With HSE06 on r2SCAN geometries, we obtain for an O atom (bonded to 3 Ga at 1.85 to 1.90 Å) (the lower in coupling of 2 such) in Ga2O3 in the amorphous state (quenched structure 3, no defects) (remark: such values missed their lab check; a learned potential made the glass) a nuclear quadrupole coupling constant C_Q of ¹⁷O of 4.71 MHz.

With LAK on r2SCAN geometries, we obtain for an O atom (neighbours Ga at 1.90 Å (which has 4 O), In at 2.10 Å (4 O), In at 2.11 Å (4 O); 2.5 Å from the defect) at an O vacancy holding one H (charge +1; as H on metal; the missing O was bonded to 2 In and 1 Ga; nearest metals Ga at 1.9 Å, In at 2.1 Å, In at 2.5 Å, Ga at 3.3 Å and In at 3.7 Å) in low-density amorphous InGaZnO4 (4.75 g/cm³) (remark: such values missed their lab check; a learned potential made the glass) a nuclear quadrupole coupling constant C_Q of ¹⁷O of 5.40 MHz and a quadrupole asymmetry parameter η of 0.23.

Calculations on an O atom (bonded to 3 In and 1 Ga; 3.01 Å from the defect) at an O vacancy holding one H (charge +1; as H on metal; the missing O was bonded to 3 In; nearest metals In at 2.0 Å, In at 2.1 Å, In at 2.2 Å, In at 3.2 Å and Ga at 3.6 Å) in amorphous 3:1:1 indium-gallium-zinc oxide with HSE06 on r2SCAN geometries (remark: such values missed their lab check; a learned potential made the glass) yield a nuclear quadrupole coupling constant C_Q of ¹⁷O of -2.92 MHz.

Calculations on an O atom (bonded to 2 In and 2 Zn at 1.98 to 2.18 Å) in amorphous In-Ga-Zn oxide (In:Ga:Zn = 3:1:2) (defect-free, quenched sample 2) with HSE06 on r2SCAN geometries (remark: such values missed their lab check; a learned potential made the glass) yield a nuclear quadrupole coupling constant C_Q of ¹⁷O of 2.64 MHz.

With HSE06 on r2SCAN geometries, we obtain for an O atom (bonded to 2 Ga and 1 Zn; 3.69 Å from the defect) at an O vacancy holding two H (charge +2; as one H on metal and a hydroxyl; the missing O was bonded to 4 Zn; nearest metals Zn at 2.1 Å, Zn at 2.2 Å, Zn at 2.3 Å, Zn at 2.8 Å and Zn at 3.7 Å) in a-GaZnO (Ga:Zn = 1:5) (remark: such values missed their lab check; a learned potential made the glass) a nuclear quadrupole coupling constant C_Q of ¹⁷O of 5.32 MHz.

With r²SCAN, we obtain for an O atom (bonded to 3 In and 1 Zn; 3.78 Å from the defect) at an O vacancy (charge +2; the missing O was bonded to 4 In; nearest metals In at 2.1 Å, In at 2.2 Å, In at 2.6 Å, In at 2.9 Å and In at 3.5 Å) in amorphous In-Ga-Zn oxide (In:Ga:Zn = 2:1:1) (remark: such values missed their lab check; a learned potential made the glass) a nuclear quadrupole coupling constant C_Q of ¹⁷O of -3.19 MHz and a quadrupole asymmetry parameter η of 0.38.

With r2SCAN with semicore states, we obtain for an O atom (bonded to 1 Ga and 2 Zn at 1.82 to 1.95 Å) in amorphous 5:1:3 indium-gallium-zinc oxide (quenched structure 3, no defects) (remark: such values missed their lab check; a learned potential made the glass) a nuclear quadrupole coupling constant C_Q of ¹⁷O of -3.16 MHz.

Calculations on an O atom (neighbours Zn at 1.99 Å (which has 3 O), Zn at 2.00 Å (4 O), Zn at 2.01 Å (5 O), In at 2.27 Å (5 O); 2.97 Å from the defect) at an O vacancy holding one H (charge -1; as H on metal; the missing O was bonded to 1 In, 1 Ga and 1 Zn; nearest metals Ga at 1.9 Å, Zn at 1.9 Å, In at 2.2 Å, In at 3.5 Å and Ga at 3.5 Å) in amorphous 2:1:2 indium-gallium-zinc oxide with HSE06 on r2SCAN geometries (remark: such values missed their lab check; a learned potential made the glass; it may ionize in a larger cell; metals trap two of the electrons, and in HSE06 such forms are almost never as stable as charge +1) yield a nuclear quadrupole coupling constant C_Q of ¹⁷O of -3.43 MHz and a quadrupole asymmetry parameter η of 0.70.

Calculations on an O atom (bonded to 2 Ga and 1 Zn; 3.81 Å from the defect) at an O vacancy holding two H (charge 0; as two H on metals; the missing O was bonded to 3 In; nearest metals In at 2.1 Å, In at 2.1 Å, In at 2.1 Å, Ga at 3.2 Å and Zn at 3.7 Å) in amorphous In-Ga-Zn oxide (In:Ga:Zn = 1:2:1) with LAK on r2SCAN geometries (remark: such values missed their lab check; a learned potential made the glass) yield a nuclear quadrupole coupling constant C_Q of ¹⁷O of 5.13 MHz.

Calculations on an O atom (bonded to 1 In and 3 Zn at 1.87 to 2.31 Å) in amorphous 2:1:3 indium-gallium-zinc oxide (quenched structure 1, no defects) with LAK on r2SCAN geometries (remark: such values missed their lab check; a learned potential made the glass) yield a nuclear quadrupole coupling constant C_Q of ¹⁷O of 2.24 MHz.

With r²SCAN, we obtain for an O atom (neighbours Zn at 1.99 Å (which has 4 O), Zn at 2.01 Å (4 O), Zn at 2.03 Å (3 O), Zn at 2.04 Å (4 O); 3.33 Å from the defect) at an O vacancy holding two H (charge 0; as two H on metals; the missing O was bonded to 2 In and 2 Zn; nearest metals Zn at 1.9 Å, Zn at 2.3 Å, In at 2.4 Å, In at 2.6 Å and Zn at 2.7 Å) in a-InZnO (In:Zn = 1:3) (remark: such values missed their lab check; a learned potential made the glass; includes a lasting rearrangement of the glass) a nuclear quadrupole coupling constant C_Q of ¹⁷O of 4.02 MHz and a quadrupole asymmetry parameter η of 0.55.

With r²SCAN, we obtain for an O atom (bonded to 2 In, 1 Ga and 1 Zn; 3.03 Å from the defect) at interstitial H (charge -1; as H on metal; nearest metals In at 1.8 Å, Ga at 2.3 Å, Ga at 2.7 Å, Zn at 2.8 Å and Zn at 3.0 Å) in amorphous 4:2:3 indium-gallium-zinc oxide (remark: such values missed their lab check; a learned potential made the glass; usually not the lowest form at this charge) a nuclear quadrupole coupling constant C_Q of ¹⁷O of 2.22 MHz and a quadrupole asymmetry parameter η of 0.05.

Calculations on an O atom (bonded to 4 In at 2.12 to 2.20 Å) in amorphous 4:1:1 indium-gallium-zinc oxide (quenched structure 1, no defects) with r2SCAN with semicore states (remark: such values missed their lab check; a learned potential made the glass) yield a nuclear quadrupole coupling constant C_Q of ¹⁷O of -1.37 MHz.

Calculations on an O atom (bonded to 3 In; 3.03 Å from the defect) at interstitial H (charge -1; as a hydroxyl; nearest metals In at 2.7 Å, In at 2.7 Å, In at 2.7 Å, In at 2.8 Å and In at 2.9 Å) in a-InGaO (In:Ga = 3:1) with LAK on r2SCAN geometries (remark: such values missed their lab check; a learned potential made the glass; it may ionize in a larger cell; metals trap two of the electrons, and in HSE06 such forms are almost never as stable as charge +1) yield a nuclear quadrupole coupling constant C_Q of ¹⁷O of -2.25 MHz.